Formula & Symmetry & Case & Method & Remark & Result \\
\hline
stepped Si(001)-(2×1) (rebonded SB steps, otherwise clean) & - & reaction Cl* + H* → HCl(g) (recombinative desorption) at the two atoms of the upper terrace's last dimer (Si-Cl and Ge-H), surface cell area 4.73 nm² & RPBE//r²SCAN+rVV10 & not checked against measurements; a bare dimer is flat rather than buckled in some state; a structure isn't fully relaxed; other bonds change too; the steps were kept buckled, though a level form with spins is lower in some methods & E$_{rxn}$ to fully separated products 1.79 eV \\
ZrO$_{2}$($\bar{1}$11) (monoclinic, clean surface) & - & band of the symmetric N-C stretch of CH3 bonded to N (one mode per cell) at the reacting site after the step SiMe3(NMe2) → SiMe3* + NMe2*, 1.3 nm² supercell & rev-vdW-DF2 & not checked against measurements; the product may have lower forms & IR intensity per cell from the dynamic dipole normal to the surface 46 km/mol \\
InMe3 adsorbed on Ge(111), with one H on each top Ge atom & - & not dissociated, surface concentration 0.80E14 cm-2 & HSE06-D3//r²SCAN+rVV10 & not checked against measurements; at best metastable, as a reacted form is lower in r2SCAN+rVV10 & adsorption energy (negative if bound) -0.58 eV \\
amorphous In-Ga-Zn-O (In:Ga:Zn = 1:4:1) & - & O atom (neighbours Ga at 1.91 Å (which has 4 O), Ga at 1.94 Å (5 O), Ga at 2.04 Å (5 O), In at 2.51 Å (6 O); 2.64 Å from the defect) at an O vacancy holding one H (charge +1; as H on metal; the missing O was bonded to 2 Ga; nearest metals Ga at 1.8 Å, Ga at 2.4 Å, Zn at 2.7 Å, Ga at 2.9 Å and Zn at 3.0 Å) & LAK ΔSCF on r²SCAN geometries & not checked against measurements; a learned potential made the glass; without the cell's charged background, about 0.2 eV higher per unit of positive charge & O 1s core-level shift (CLS) from the mean O binding energy in the pristine film 0.82 eV \\
4H-SiC & P63mc & Be on Si's site next to interstitial O, in its lowest form at each charge & HSE06 & its two charges lie on unlike sites or axes; a charge isn't stable at this strain; not checked against measurements & ε(-1/-2) − E$_{VBM}$ at -2% biaxial (001) strain 1.514 eV \\
unpassivated tetragonal W$_{2}$N(001) slab with the β-Mo$_{2}$N structure & - & ordered monolayer of the thiol C8H18S (R-SH → RS* + ½ H2, R = octyl) & optB88-vdW on rev-vdW-DF2 geometries & this kind of calculation missed its lab check & energetically most favourable coverage on a per-molecule basis, of 3.64 and 5.46 5.46 molecules/nm² \\
the product complex of the gas-phase protolysis Sb(N(CH3)2)3 + HI → Sb(N(CH3)2)2I + HN(CH3)2 & - & singlet & ωB97X-D3(BJ) & - & length of the Sb–N bond that is cleaved in the reaction 2.78 Å; Mayer bond order for the antimony–nitrogen bond that undergoes cleavage in the reaction 0.12; length of the H–I bond that is cleaved in the reaction 3.60 Å; Mayer bond order for the hydrogen–iodine bond that undergoes cleavage in the reaction 0.00; Sb–I separation for the bond created by the reaction 2.73 Å; Mayer bond order of the new Sb–I bond made by the reaction 0.95 \\
alpha-quartz SiO$_{2}$ & - & Si-site Ge complexed with the Cu interstitial, charge +2, spin 1/2, about C1 symmetry, nucleus: Cu with 4 O at 1.88 to 2.24 Å, part of the defect and with the most spin & HSE06 & transition-metal guests' couplings missed their lab check; much of the isotropic part may be the PAW potential's error; the orbital term is left out, and may be large & ⁶³Cu isotropic hyperfine constant 90.6 MHz \\